DFT results

Q: What does PBE give for IrCu2Al3 (space group Cmmm)?
A: The density of states within about 0.2 eV of the Fermi energy is 0.242 states/eV per atom.

Q: What does r2SCAN give for an atomically thin sheet of 1T'-molybdenum ditelluride (3-layer stack)?
A: The density of states within about 0.2 eV of the Fermi energy is 0.272 states/eV per atom.

Task: estimate the PBE result for a film, in (001) orientation, of NiSi (nickel monosilicide) (t ≈ 8 Å, outermost Si atoms replaced with Ge).
Answer: density of states within about 0.2 eV of the Fermi energy 0.396 states/eV per atom

Task: estimate the PBE result for the (010) surface of Ti2CN (space group Pmmn) (8.5 Å film).
Answer: density of states within about 0.2 eV of the Fermi energy 0.215 states/eV per atom

Q: What does PBEsol give for the (11-20) surface of Ti2NO (space group R-3m) (9.0 Å film)?
A: The density of states within about 0.2 eV of the Fermi energy is 0.691 states/eV per atom.

Task: estimate the PBE result for the ordered WSi1.5Ge0.5 (010) surface (space group Amm2) (t_film = 9.2 Å) (remark: doubtful).
Answer: density of states within about 0.2 eV of the Fermi energy 0.509 states/eV per atom

Q: What does r2SCAN give for ZrCuSiP (space group P4/nmm)?
A: The density of states within about 0.2 eV of the Fermi energy is 0.149 states/eV per atom.

Q: What does r2SCAN give for the SrCu2O3 (100) surface (space group Pmmn) (t_film = 6.0 Å) (remark: doubtful)?
A: The density of states within about 0.2 eV of the Fermi energy is 0.583 states/eV per atom.

Task: estimate the PBEsol result for the (10-10) surface plane of HfN (hafnium nitride) (space group P6_3/mmc) (t_film = 8.1 Å).
Answer: density of states within about 0.2 eV of the Fermi energy 0.325 states/eV per atom

Q: What does rVV10 give for a sheet of PdTa2S5Se (space group Cm) (2 layers) (remark: doubtful: the k-mesh, or the interpolation on it, may be too coarse)?
A: The density of states within about 0.2 eV of the Fermi energy is 0.146 states/eV per atom.

Task: estimate the PBE result for the bcc molybdenum (111) surface (t_film = 6.4 Å).
Answer: density of states within about 0.2 eV of the Fermi energy 1.096 states/eV per atom

Q: What does PBEsol give for AuZnGa (space group P-62m) (remark: doubtful)?
A: The density of states within about 0.2 eV of the Fermi energy is 0.264 states/eV per atom.

Q: What does revPBE give for a film, in (10-10) orientation, of RuAl2 (film thickness ~15 Å, {211}-oriented with respect to the parent cubic axes, Si in place of the outermost Al) (remark: doubtful)?
A: The density of states within about 0.2 eV of the Fermi energy is 0.601 states/eV per atom.

Task: estimate the PBE result for a film, in (101) orientation, of TiSb2 (titanium diantimonide) (t ≈ 11 Å, outermost Sb atoms replaced with Sn).
Answer: density of states within about 0.2 eV of the Fermi energy 0.638 states/eV per atom

Q: What does LDA give for the CsCl-type ruthenium monosilicide (110) surface (t_film = 6.1 Å)?
A: The density of states within about 0.2 eV of the Fermi energy is 0.532 states/eV per atom.

Q: What does PBEsol give for a film, in (001) orientation, of TaW2 (film thickness ~14 Å, {110}-oriented with respect to the parent cubic axes, Re in place of the outermost W)?
A: The density of states within about 0.2 eV of the Fermi energy is 0.632 states/eV per atom.

Task: estimate the AM05 result for the (110) surface plane of CoGe (cobalt monogermanide) (space group Pm-3m) (t_film = 12.2 Å).
Answer: density of states within about 0.2 eV of the Fermi energy 0.746 states/eV per atom, spin polarization ratio near the Fermi energy -5.64 % and max. atomic spin moment ms 0.605 μ_B

Q: What does PBEsol give for the (100) surface of Si3CGe2 (space group I-4m2) (5.4 Å film)?
A: The density of states within about 0.2 eV of the Fermi energy is 0.426 states/eV per atom.

Task: estimate the r2SCAN result for the CoNi2Si6 (100) surface (space group I4/mmm) (t_film = 3.8 Å).
Answer: density of states within about 0.2 eV of the Fermi energy 0.479 states/eV per atom

Task: estimate the PBE result for the δ′-niobium nitride (10-10) surface (t_film = 10.3 Å).
Answer: density of states within about 0.2 eV of the Fermi energy 0.502 states/eV per atom

Task: estimate the WC result for an atomically thin sheet of HfSnSe3Te (space group Cm) (2-layer stack).
Answer: density of states within about 0.2 eV of the Fermi energy 0.217 states/eV per atom

Task: estimate the PBEsol result for the B1 vanadium carbide (001) surface (t_film = 14.4 Å).
Answer: density of states within about 0.2 eV of the Fermi energy 0.571 states/eV per atom

Q: What does r2SCAN give for the (100) surface of LuNi2B2C (space group I4/mmm) (7.0 Å film)?
A: The density of states within about 0.2 eV of the Fermi energy is 0.471 states/eV per atom.

Task: estimate the PBEsol result for the L12 MnNi3 (111) surface (t_film = 6.1 Å).
Answer: density of states within about 0.2 eV of the Fermi energy 1.288 states/eV per atom, spin polarization ratio near the Fermi energy -36.04 % and max. atomic spin moment ms 3.419 μ_B